Compound, Space group, Theory, Density of states within about 0.2 eV of the Fermi level [states/eV per atom]
Hf2Ti2CN3, P3m1, HISS, 0.216